Computed values

Bi2BrI3Cl2, sheet | PBE+D3(BJ) (remark: doubtful: it includes the strain energy of another functional's geometry) | ΔE_mix vs. isostructural 2D Bi2BrI5 and 2D Bi2BrCl5: 4.857 meV per atom
Bi2BrICl4, sheet | PET-MAD-S 1.6+D3(BJ) (machine-learned potential) | ΔE_mix vs. isostructural 2D Bi2BrI5 and 2D Bi2BrCl5: 1.901 meV per atom